First-principles data

DFT (r2SCAN) gives Zn_Ga substitutional defect at a 90° Shockley partial with Ga core in gallium monophosphide (GaP) (#216) (Burgers vector 1/6⟨112⟩, line along ⟨110⟩, glide plane (111), core structure: glide set, with the double-period reconstruction, one defect per 15.4 Å of line) a distance from Zn to its nearest atom (at the core, charge +1) of 2.27 Å, a Löwdin charge of Zn (at the core, charge +1) of 1.24 e, a distance of its best site from the core's centre (charge +1) of 3.3 Å and an excess Voronoi volume of its best site in the clean core (charge +1) of 5.8 %.
r2SCAN on r2SCAN+rVV10 geometries predicts that a surface Rh atom (bonded to 9 Rh, and to O of the adsorbate; 0.1 Å above the adsorbate-free surface's top heavy atom) beside intact adsorbed H2O on bare Rh(111) (coverage 1.01 per nm²) has a Bader charge of Rh (ground state) of 0.10 e and a Bader charge of Rh (with the core hole, counting its charge) of -0.03 e.
HSE06 on r2SCAN+rVV10 geometries predicts that an unsupported (101) nanosheet comprising 4 cationic layers of orthorhombic Pca21-Hf0.5Zr0.5O2 (polar axis c, Hf and Zr in alternate planes, with 3 H2O taken up on each face and 1 × (H⁺ taken off on the positive face and H⁺ added on the negative face) per 37 Å² cell) (remark: not checked against measurements; sensitive to the arrangement of H; the k-mesh can miss a band edge) has an ionisation energy (polarization's positive face) of 7.69 eV, an ionisation energy (polarization's negative face) of 6.45 eV, an electron affinity (polarization's positive face) of 2.13 eV, an electron affinity (polarization's negative face) of 0.89 eV and a calculated band gap (counting any surface states) of 5.55 eV.
r2SCAN+rVV10 on rev-vdW-DF2 geometries gives an ordered monolayer of the thiol C11H22S (R-SH → RS* + H*, R = undec-10-enyl, H* on a surface anion) on TiO2(101) (anatase, clean surface) (remark: not checked against measurements; a small difference, which magnifies errors; at one density or more, protons moved, so the layer isn't quite the equation's product) a reaction energy per added molecule (on going from 2.58 to 3.45 per nm², negative if favourable) of -1.4 eV and a reaction energy per added molecule (on going from 3.45 to 5.17 per nm², negative if favourable) of -1.7 eV.
DD-PBE0 on HSE06 geometries gives a N_Si center in zinc-blende Si0.5Ge0.5 (an ordered alloy, charge 0, spin 1/2, about Td symmetry, nucleus: Si with 4 Ge at 2.40 to 2.42 Å, 6.2 Å from the atom with the most spin, mean of 12 alike) (remark: the isotropic part lacks core polarization) an isotropic ²⁹Si hyperfine coupling a of -12.5 MHz and an axial ²⁹Si hyperfine coupling b (A∥ = a + 2b) of -0.65 MHz.
hybrid DFT (HSE06) predicts that a Sc_i center in elemental silicon-I (charge 0, spin 3/2, about Td symmetry, nucleus: Si with 4 Si at 2.34 to 2.45 Å and 1 Sc at 2.79 Å, 2.79 Å from the atom with the most spin, mean of 6 alike) (remark: the ground state is unsure; sensitive to the k-mesh) has a net spin on the atom (in its Voronoi cell) of 0.124 electrons, a net p spin on the atom (in its PAW sphere) of 0.026 electrons and a net d spin on the atom (in its PAW sphere) of 0.005 electrons.
DD-r2SCAN gives a V_Si center in sinoite (disilicon dinitride oxide) (net spin 0 μB at charge 0 and 1 μB at charge -1, in a metastable form at charge -1) (remark: one charge is never the lowest (negative U); such values missed their lab check) a relaxation energy (charge 0, from the geometry of charge -1) of 1.25 eV, a Huang Rhys factor (charge 0, from the geometry of charge -1) of 15, an effective phonon energy (charge 0, along the 0/-1 configuration coordinate) of 76 meV, a relaxation energy (charge -1, from the geometry of charge 0) of 1.26 eV, a Huang Rhys factor (charge -1, from the geometry of charge 0) of 16 and an effective phonon energy (charge -1, along the 0/-1 configuration coordinate) of 73 meV.
RPBE//rev-vdW-DF2 gives C2H2* + O* -> CHC* + OH* on Ru (10-15) (remark: not checked against measurements) a reaction energy (each species adsorbed separately) of -0.21 eV.
HSE06 on r2SCAN geometries predicts that an O atom (bonded to 4 In; 2.54 Å from the defect) at an O vacancy holding two H (charge 0; as two H on metals; the missing O was bonded to 4 In; nearest metals In at 2.1 Å, In at 2.1 Å, In at 2.3 Å, In at 2.5 Å and In at 3.5 Å) in amorphous In-Zn oxide (In:Zn = 1:1) (remark: such values missed their lab check; a learned potential made the glass; includes a lasting rearrangement of the glass; the sign means little, as η is near 1) has a quadrupole coupling C_Q of ¹⁷O of 2.33 MHz.
RPBE//r2SCAN+rVV10 predicts that the reaction GeH4(g) → GeH3* + H* (dissociative adsorption) at the two atoms of one dimer (bare Si and bare Si) on clean Si0.75Ge0.25(001)-2×1 (2.41 nm² cell) (remark: r2SCAN+rVV10 missed its lab check on barriers; one random arrangement of the alloy) has an activation barrier (from the adsorbed state) of 0.29 eV, a transition-state energy (relative to the separated reactants) of 0.36 eV, a reverse barrier of 2.11 eV and an overall barrier (largest rise from any state to a later one) of 0.36 eV.
DFT (r2SCAN) predicts that the Σ7 (321)[-111] symmetric tilt grain boundary in rock-salt ZrN (remark: not checked against measurements) has a grain boundary energy of 2.293 J/m² and an excess volume per area of 0.50 Å.
transition-state theory on rev-vdW-DF2//r2SCAN+rVV10 gives the reaction O-[C4H12NSi]* + CoCp2 → O-Co(C5H5)* + [C4H12NSi]C5H5 (CoCp2 = bis(cyclopentadienyl)cobalt) at a full inhibitor layer of bis(dimethylamino)dimethylsilane (bound by SiMe2(NMe2)2 + H* → SiC4H12N* + C2H7N; 0.7 per nm²) on methylated amorphous SiO2 (a model of SiOCH), with 2.8 Si-CH3 and 1.4 OH per nm² (1.45 nm² cell, gas at 10 Pa) (remark: not checked against measurements; from a constrained structure, not a true saddle; one patch of a glass that a learned potential made; the final products' energy is unknown; the slab may have a lower form; with estimated vibrations) a log10 of the net rate per site in s⁻¹, ignoring competing reactions (150 °C) of -46.7, a log10 of the net rate per site in s⁻¹, ignoring competing reactions (250 °C) of -37.8 and a log10 of the net rate per site in s⁻¹, ignoring competing reactions (350 °C) of -31.8.
ωB97X-D3(BJ) predicts that gaseous B(CH2tBu)Cl2⁺ (doublet, cation of: dichloro(neopentyl)borane) has a zero-point energy of 4.215 eV.
DFT (r2SCAN) predicts that a Sc_Al center in B2 ruthenium monoaluminide (remark: not checked against measurements) has a relaxation volume of 6.2 Å³, a slope of the formation energy with tensile biaxial strain in the (001) plane of -91 meV/% and a slope of the formation energy with tensile strain under uniaxial stress along [100] of -31 meV/%.
B2GP-PLYP-D3(BJ)//ωB97X-D3(BJ) gives the gas-phase dissociative electron attachment e⁻ + MeNHNH2 → CH3NNH2 + H⁻ (parent molecule: methylhydrazine) (remark: not checked against measurements) a thermochemical threshold energy at 0 K of 2.71 eV.
ωB97M-V//ωB97X-D3(BJ) gives the dissociation of AsOF⁻ into AsO and F⁻ in the gas phase (remark: not checked against measurements) a dissociation energy at 0 K of 2.80 eV.
ωB97M-V//ωB97X-D3(BJ) predicts that the gas-phase dissociation Mo(SiMe3)F5 → MoF5 + SiMe3 (remark: not checked against measurements; the neutral has a lower form) has a bond dissociation energy at 0 K of 1.58 eV.
rev-vdW-DF2 gives the surface reaction SiO(ads) → O(ads) + Si(ads) on Al-terminated Al3Ta(110) a O-Si distance in the transition state (breaking bond) of 2.22 Å, a magnitude of the transition state's imaginary frequency (rigid slab) of 132 cm-1, a net Bader charge on the adsorbate in the transition state of -2.15 e and a zero-point correction to the forward barrier of -0.01 eV.
ωB97M-V//ωB97X-D3(BJ) predicts that the gas-phase dissociation BMe2Br → BMe2 + Br (remark: not checked against measurements) has a bond dissociation energy at 0 K of 4.56 eV.
ωB97X-D3(BJ) gives gaseous V(OMe)2⁺ (triplet, cation of: dimethoxovanadium) a Hirshfeld charge on the V atom of 0.98 e, a Hirshfeld charge on each methoxo ligand of 0.01 e, a Hirshfeld spin population on the V atom of 2.11 and a Hirshfeld spin population on each methoxo ligand of -0.05.
DFT (r2SCAN) predicts that the antiphase boundary with (110) as its boundary plane in zinc monosulfide (ZnS) (#216) (after sliding sideways from the ideal structure, with 10×10²⁰ free holes per cm³) (remark: not checked against measurements) has a fault energy of 2121 mJ/m².
LAK on r2SCAN geometries gives chlorine-doped SnO2 (space group P42/mnm) with 3.12% of the oxygen substituted (1.7×10²¹ dopant atoms/cm³) (periodic array of neutral dopants, at the undoped r2SCAN lattice, site symmetry mm2, no spin-orbit coupling) (remark: the same calculation in HSE06 missed its lab check; another form is close in energy, and other methods may prefer it) an optical effective mass along c (undoped host with as many electrons in rigid bands) of 0.397 m_e and an optical effective mass perpendicular to c (undoped host with as many electrons in rigid bands) of 0.489 m_e.
ωB97M-V//ωB97X-D3(BJ) predicts that gaseous GeCl3(OiPr) (name: trichloro(isopropoxy)germane) (remark: not checked against measurements) has a vertical ionization energy of 10.66 eV, a vertical electron affinity of 0.09 eV, an adiabatic electron affinity of 1.64 eV and an anion vertical detachment energy of 3.37 eV.
DFT (r2SCAN) gives Nb at the Mo(110)/TaN(0001) coincidence interface with Ta-terminated WC-type TaN (substituting on the most compressed Mo site, one solute atom per 1.05 nm², matched at 15:14 surface cells, rotated by 0.4°, TaN strained by 1.4% and -0.7%) (remark: not checked against measurements; an idealized interface, with no sites tried inside the TaN) a segregation energy from a substitutional site in bulk Mo (negative if bound) of 0.04 eV.